Computed values

The reaction N(surface) + 3/2 F2(g) → 3 F(surface) + 1/2 N2(g) on rearranged form of bare β-Si3N4(0001), after replacing 0.7 N per nm² by 3 F each (1.50 nm² cell) was studied in rev-vdW-DF2//r2SCAN+rVV10 (remark: not checked against measurements; a rebuilt layer, which a real surface needn't reach; its edge-sharing tetrahedra may be unusually reactive), where its avg. reaction energy, zero to current coverage equals -14.71 eV. MoOF4 adsorbed on a full inhibitor layer of bis(dimethylamino)dimethylsilane (bound by SiMe2(NMe2)2 → SiC6H17N2* + ½ H2; 2.0 per nm²) on clean molybdenum (110) surface (cell footprint 1.54 nm²) was studied in optB88-vdW//r2SCAN+rVV10 (remark: not checked against measurements; the inhibitors move aside, over an unknown barrier), where its molecular ΔE_ads (negative for binding) equals -3.56 eV. SiPh(OMe)3 adsorbed on TiN(111), with a full layer of O in the places of the next N (non-dissociative adsorption, θ = 0.68 nm⁻²) was studied in r2SCAN+rVV10 (remark: an idealized termination; a bond of the surface opens), where its surface deformation energy equals 1.62 eV, its adsorbate distortion energy equals 0.39 eV, its interaction energy of adsorbate and substrate frozen in their adsorbed geometries equals -3.61 eV and its adsorption energy contribution from nonlocal vdW correlation equals -0.54 eV. Within r2SCAN+rVV10, antipolar orthorhombic (Pbca) Hf0.5Zr0.5O2 doped with 6.25 cat.% Y, charge-compensated by oxygen vacancies on 1.56% of the O sites (εxx = εyy = -1% referred to the polar phase's (111) plane, this phase's own lowest-energy orientation, one SQS realization, Hf15Zr15Y2O63) is found to have an effective coordination number of Y of 6.4, a mean interatomic distance from Y to its bonded neighbors of 2.246 Å, an effective coordination number of Hf of 6.8, a mean interatomic distance from Hf to its bonded neighbors of 2.127 Å, an effective coordination number of Zr of 6.7 and a mean interatomic distance from Zr to its bonded neighbors of 2.139 Å. Ru(EtCp)2 adsorbed on Ru(0001) precovered with 10.1 H per nm² (1.59 nm² of surface per periodic cell) was studied in r2SCAN+rVV10//rev-vdW-DF2 (remark: the same calculation in rev-vdW-DF2 missed its lab check on clean surfaces; the search may have missed a lower arrangement of the layer), where its adsorption energy E_ads (negative = bound) equals -1.61 eV and its adsorption energy difference from the bare surface (positive if weaker) equals 0.22 eV. Within HSE06-D3(BJ)//r2SCAN+rVV10, the etch step *HfF3 + HF(g) → *HfF3-F + H (on 1 O) (HF splitting its H-F bond; once the site has reacted with 3 HF) on uncovered amorphous HfO2 surface (simulation cell with a 1.19 nm² cross-section parallel to the surface) (remark: not checked against measurements; one patch of a glass that a learned potential made; other bonds change too; the product isn't quite the equation's) is found to have an energy change from the separated reactants to the product of -0.46 eV. An N atom (bonded to 3 C, and to Al of the surface) of intact adsorbed NMe3 on amorphous Al2O3 surface at a coverage of 7.2 OH per nm² (surface concentration Γ = 0.90 nm⁻²) was studied in r2SCAN ΔSCF on r2SCAN+rVV10 geometries (remark: not checked against measurements; one small patch, and a learned potential made the glass; the surface is metastable, as it has a lower form), where its core-level N 1s binding-energy shift (relative to N bonded to 3 C in gaseous NMe3) equals 1.00 eV, its initial-state part of the N 1s shift (relative to N bonded to 3 C in gaseous NMe3) equals 2.15 eV and its final-state (screening) part of the N 1s shift (relative to N bonded to 3 C in gaseous NMe3) equals -1.15 eV. bulk SiGe (F-43m) in which 1.56% of the silicon sites are occupied by phosphorus (impurity density 3.7×10²⁰ cm⁻³) (chemically ordered alloy, periodic neutral impurities, r2SCAN lattice of the undoped host, spin-orbit coupling neglected) was studied in r2SCAN (remark: not checked against measurements), where its energy separation of the L valley from the lowest conduction band minimum in the undoped crystal equals 0.421 eV and its doping-induced change in the conduction valley offset EL − Ec equals -0.039 eV.